First-principles data

formula; symmetry; system; theory; result
rhombohedral In5NP2Sb2; #160; (11-20)-oriented surface, 4.2 Å thick; r2SCAN; computed band gap 1.77 eV
Nb2WGe2; P4/mbm; -; PBEsol+DMFT; "largest lasting moment of a d shell in the paramagnet 0.100 μB; largest instantaneous moment of a d shell 1.719 μB; mass enhancement of the quasiparticles 1.065"